Simulation summary

Calculations on Al solute atom at the [001] symmetric tilt Σ5 (210) grain boundary in face-centred cubic Cu (substituting for Cu 1.1 Å from the boundary plane, one solute atom per 0.86 nm²) with r2SCAN (remark: this method missed its lab check) yield a segregation energy relative to a substitutional site in bulk Cu (negative = favorable segregation) of 0.01 eV.